Calculated properties

- (1 0 0)-oriented NiAg2Al4 surface (I4mm), 5.7 Å film: HSE06 hybrid DFT (remark: doubtful: the cells may differ in a second way, such as a distortion that only some of them made, so their differences needn't come from the stated change) WF 4.3 eV
- (0 0 1)-oriented Mn5Ga6 surface (Immm), 5.9 Å film: HSE06 hybrid DFT WF 4.2 eV
- (1 1 0)-oriented ScZrRuIn surface (P4mm), 11.4 Å film: DFT (PBEsol) WF 4.2 eV
- (1 1 0)-oriented Ag2Cu7 surface (I4/mmm), 7.7 Å film: r2SCAN meta-GGA WF 4.5 eV
- (3 1 1)-oriented fcc Ir surface, 3.5 Å film: DFT-LDA WF 5.2 eV [observed: Ir (Fm-3m): work function = 5.3 eV (clean surface in vacuum)]
- Sc3Cu (Immm), (010) surface, 4.8 Å film: HISS WF 3.6 eV
- (0 0 1)-oriented NiCu surface (I41/amd), 5.2 Å film: r²SCAN+SOC WF 4.9 eV
- (0 1 0)-oriented La8AuZn2 surface (C2/m), 7.8 Å film: r2SCAN meta-GGA WF 3.0 eV
- Ta4FeRh, (101)-oriented slab, about 8 Å thick, with Mn for the outermost Fe: DFT-LDA WF 4.1 eV
- (1 0 0)-oriented Nb3N surface (Pnma), 8.2 Å film: vdW-DF-cx WF 3.8 eV
- PdAl, (110)-oriented slab, about 10 Å thick: r2SCAN meta-GGA WF 4.6 eV
- NbSe5 (Cmcm), two-dimensional crystal, 1 layer: r²SCAN+D3(BJ) (remark: doubtful) WF 4.4 eV
- (0 0 1)-oriented Mg2IrZn2 surface (C2/c), 13.2 Å film: DFT (PBEsol) WF 3.8 eV
- (11-20)-oriented Y3C2 surface (R-3m), 7.2 Å film: r2SCAN meta-GGA WF 2.4 eV
- (1 0 0)-oriented Zr2Co2Al surface (P4/mbm), 10.3 Å film: DFT (PBEsol) WF 3.6 eV
- (1 0 0)-oriented LaNiRuGe2 surface (I-4m2), 8.1 Å film: DFT-LDA (remark: doubtful: the cells may differ in a second way, such as a distortion that only some of them made, so their differences needn't come from the stated change) WF 4.2 eV
- AlSn4, (001) film, about 13 Å thick, with Ge for the outermost Sn: HSE06 hybrid DFT WF 4.3 eV
- (1 0 0)-oriented LaSc2Ga4 surface (Immm), 6.1 Å film: r2SCAN meta-GGA WF 3.5 eV
- (1 1 0)-oriented Y2RhPd surface (Fm-3m), 9.7 Å film: DFT (PBEsol) WF 3.4 eV
- (0 0 1)-oriented Hf5C4N surface (I4/m), 4.6 Å film: optPBE-vdW WF 3.0 eV
- (11-20)-oriented Ti4AuAsN2 surface (P-6m2), 7.7 Å film: BEEF-vdW WF 3.9 eV
- (1 1 0)-oriented Sr4ZnIn surface (P4/mmm), 5.6 Å film: HSE06 hybrid DFT WF 2.6 eV
- (0001)-oriented Ru2IrO6 surface (P-3m1), 8.2 Å film: DFT-LDA WF 5.7 eV
- HfRhAs, (10-10) film, about 11 Å thick (on the ordered crystal's own axes): r2SCAN meta-GGA WF 3.7 eV